Simulation summary

| crystal | space group | functional | result |
|---|---|---|---|
| yttrium scandium silicide (Y2Sc3Si4) | P2_1/c | r2SCAN | dNN(Si–Si) 2.53 Å; Sc–Si nearest-neighbor distance 2.72 Å; Y–Si nearest-neighbor distance 2.93 Å |
| intermetallic Mg5ZrPd4 | P4/mmm | r2SCAN | Mg–Pd nearest-neighbor distance 2.73 Å; dNN(Zr–Zr) 3.11 Å |
| intermetallic Ba7Cu3 | P6_3mc | r2SCAN | Ba–Cu nearest-neighbor distance 3.26 Å |
| CLa2Si | P1 | r2SCAN | dNN(C–C) 1.31 Å; La–C nearest-neighbor distance 2.64 Å; La–Si nearest-neighbor distance 2.95 Å |
| C24H24Cl2CuN8O10 | P-1 | r2SCAN+rVV10 | O–H nearest-neighbor distance 0.97 Å; C–H nearest-neighbor distance 1.07 Å; C–N nearest-neighbor distance 1.33 Å; O–Cl nearest-neighbor distance 1.44 Å; Cu–N nearest-neighbor distance 1.98 Å |
| B2 ErZn | Pm-3m | r2SCAN | Er–Zn nearest-neighbor distance 3.04 Å |
| intermetallic BaMg3Ga | P2_1/m | r2SCAN | Mg–Ga nearest-neighbor distance 2.80 Å; Ba–Ga nearest-neighbor distance 3.41 Å |
| francium silver fluoride (Fr3Ag2F6) | I4/mmm | r2SCAN | Ag–F nearest-neighbor distance 2.22 Å; Fr–F nearest-neighbor distance 3.05 Å |